First-principles data

## VW2C2 in R-3m, rhombohedral
DFT-r2SCAN results
bulk modulus B: 327 GPa